[DFT-HSE06] O vacancy in an m-HfO2(001) stack contacted on both sides by TaN(001) electrodes, distance to the outermost electrode plane 4.6 Å, interface 2, in HfO2 (monoclinic), coordination 3 Hf, sheet density 7.5×10¹³ cm⁻² (remark: one site in one model; not checked against measurements): E^f at E_F of the metal electrode, vs. O2 molecules = 6.73 eV, scavenging energy for moving this site's O to an interstitial site inside the electrode (negative = favourable) = 4.67 eV, oxygen scavenging energy of this site, with the O filling an existing N vacancy of the electrode (negative = favorable) = 4.26 eV, relocation energy of oxygen from this site to the nearest interface (negative if favorable) = 1.06 eV
[r2SCAN+rVV10] gallium- and fluorine-doped Hf0.5Zr0.5O2 in the nonpolar Pbcn o-phase (6.25% of cation sites and 3.12% of anion sites, respectively), zero stress, one Hf15Zr15Ga2O62F2 special quasirandom structure (SQS): Bader charge of Ga (average) = 2.05 e, Bader charge of Hf (average) = 2.74 e, Bader charge of Zr (average) = 2.70 e, Bader charge of O (average) = -1.36 e, Bader charge of F (average) = -0.81 e
[ωB97M-V//ωB97X-D3(BJ)] CrO2(NH2)2⁻(g) → CrO2(NH2)(g) + NH2⁻(g) (remark: not checked against measurements; unsure, as CCSD(T) disagrees; the double hybrid and the other functionals disagree): dissociation energy at 0 K = 4.17 eV
[r2SCAN+rVV10] polar orthorhombic (Pca21) ZrO2 with Ca on 3.12% of the cation sites and compensating vacancies on 1.56% of the O sites, (111) film at -2% biaxial strain, one quasi-random Zr31CaO63 cell, uniform polarization reversal with oxygen crossing the cation planes, through Pbcm: mean displacement of the anion sublattice relative to the cation sublattice = 0.674 Å, average effective charge carried by an anion during switching = -2.00 e
[DFT-HSE06] N_O in amorphous In-Ga oxide (In:Ga = 1:2), Fermi level at the conduction band edge, reference states ½N2 and ½O2, oxygen site with original nearest neighbors Ga (1.83 Å) and In (2.06, 2.15 Å) (remark: a learned potential made the glass; not checked against measurements, and a related check on crystals missed; a single hole may be bound too weakly; one site in one model): formation energy in charge state 0 = 4.49 eV
[r2SCAN with HSE06 band edges] bixbyite Y2O3, N_O, at the chemical-potential limit giving the lowest formation energy, Δμ(N) = -1.03 eV, Δμ(O) = -4.53 eV (elemental references) (remark: not checked against measurements): formation energy (charge +3, Fermi level at VBM) = -2.12 eV, formation energy (charge +2, Fermi level at VBM) = -1.00 eV, formation energy (charge +1, Fermi level at VBM) = 0.77 eV, formation energy (charge 0, Fermi level at VBM) = 2.20 eV, formation energy (charge -1, Fermi level at VBM) = 4.66 eV, defect formation enthalpy with the Fermi energy at midgap = 1.83 eV
[DFT-r2SCAN] amorphous indium gallium zinc oxide with an atomic ratio of In:Ga:Zn = 4:2:3, O atom (bonded to 3 In and 1 Zn; 3.23 Å from the defect) at interstitial H (charge -1; as H on metal; nearest metals In at 1.8 Å, Zn at 1.8 Å, Ga at 2.8 Å, In at 2.9 Å and Zn at 3.0 Å) (remark: such values missed their lab check; a learned potential made the glass; usually not the lowest form at this charge): ¹⁷O quadrupole coupling constant (C_Q) = 1.68 MHz, asymmetry η_Q of the quadrupole coupling tensor = 0.45
[r2SCAN with semicore states] amorphous indium gallium zinc oxide with an atomic ratio of In:Ga:Zn = 10:1:1, In atom (bonded to 6 O at 2.07 to 2.33 Å), pristine structure from quench run 1 (remark: such values missed their lab check, which had only other elements; a learned potential made the glass): C_Q(¹¹⁵In) = 169 MHz
[ωB97M-V/SMD//B3LYP-D4] Si cluster model Si(SiH3)3-H undergoing Si-H oxidation by aqueous ClO⁻, 3 more waters included explicitly, 1 mol dm⁻³ etchant, oxidation proceeds stepwise (remark: this method missed its lab check): effective activation Gibbs energy at 25 °C (maximum rise above the lowest preceding minimum, reactants included) = 98.1 kJ/mol, base-10 logarithm of the per-bond Eyring rate in s⁻¹ at 25 °C and an etchant concentration of 1 mol L⁻¹ = -4.4, log_10 of the per-bond second-order Eyring rate constant (M⁻¹ s⁻¹) at 25 °C in the dilute limit = -4.4
[RPBE] diffusion of the Ni vacancy along the Σ3 (111)[1-10] symmetric tilt grain boundary in fluorite NiSi2 (remark: not checked against measurements): defect segregation energy with respect to bulk NiSi2 (negative = bound) = -0.09 eV
[ωB97M(2)//PBE0-D3(BJ)] gas-phase reaction Sb(OMe)3 + H2O → Sb(OH)(OMe)2 + MeOH (remark: not checked against measurements; the barrier from the reactants' complex may be much higher): enthalpy of activation at 298 K (one step, relative to separated reactants) = 38.8 kJ/mol
[DFT-HSE06] 4H-SiC, Fe_Si, 4H polytype, charge -1, spin 5/2, on the hexagonal site of Si, about C3v symmetry, nucleus: Si with 4 C at 1.85 to 1.90 Å, 3.08 Å from the atom with the most spin, mean of 3 alike (remark: the isotropic part lacks core polarization): ²⁹Si Fermi contact term = -2.89 MHz, anisotropic HF interaction constant b for ²⁹Si (defined by A∥ = a + 2b) = -0.63 MHz
[DFT-r2SCAN] hexagonal Si3N4 (space group P63/m, #176), β-Si3N4 prototype, compression ∥ [2-1-10], all other σ_ij = 0: E_strain at 0.8% compressive strain = 0.7 meV per atom, E_strain at 2% compressive strain = 4.5 meV per atom, E_strain at 4% compressive strain = 17.8 meV per atom, E_strain at 6% compressive strain = 39.6 meV per atom, E_strain at 8% compressive strain = 69.5 meV per atom, E_strain at 10% compressive strain = 107.0 meV per atom
[harmonic transition-state theory on optB88-vdW//rev-vdW-DF2] Sc(C2H4)Br2* fragmentation step giving ScBr2* + C2H4* on an Al3Sc(111) slab with an Al/Sc mixed termination (remark: the same calculation in rev-vdW-DF2 missed its lab check on barriers): log10 k_f(200 °C) in s⁻¹ = 9.0, log10 k_f(300 °C) in s⁻¹ = 10.0, log10 k_f(400 °C) in s⁻¹ = 10.7, log10 of the reverse rate constant in s⁻¹ at 300 °C, per site at unit coverages = 10.7
[DFT-r2SCAN] cubic diamond (C), Zr_i migration, path: the lowest for long-range travel, charge 0 (remark: depends on the cell's size; a rival form or path lies close; this method missed its lab check): migration barrier at a hydrostatic volumetric strain of -1.5% = 3.295 eV, migration barrier at a hydrostatic volumetric strain of +1.5% = 3.371 eV, activation energy for migration in the most favorable orientation, (001) biaxial strain of -2% = 2.504 eV, activation energy for migration in the most favorable orientation, (001) biaxial strain of +2% = 3.246 eV, lowest migration barrier over all orientations with uniaxial stress along [110] giving -1% strain = 3.264 eV, lowest migration barrier over all orientations with uniaxial stress along [110] giving +1% strain = 3.304 eV
[r2SCAN+rVV10] freestanding (111)-oriented monoclinic Hf0.5Zr0.5O2 (P21/c) thin film with a thickness of 5 cation layers, alternating Hf/Zr layers, coverage of 1 H2O per 49 Å² surface cell on each side (remark: not checked against measurements; sensitive to the arrangement of H): average metal–oxygen bond distance for O bonded to 2 cations on the side with the lower vacuum level = 2.02 Å, average Bader charge of O bonded to 2 cations at the surface with the lower vacuum level = -1.28 e, average metal–oxygen bond distance for O bonded to 3 cations on the side with the lower vacuum level = 2.14 Å, average Bader charge of O bonded to 3 cations at the surface with the lower vacuum level = -1.32 e, average metal–oxygen bond distance for O bonded to 4 cations on the side with the lower vacuum level = 2.21 Å, average Bader charge of O bonded to 4 cations at the surface with the lower vacuum level = -1.34 e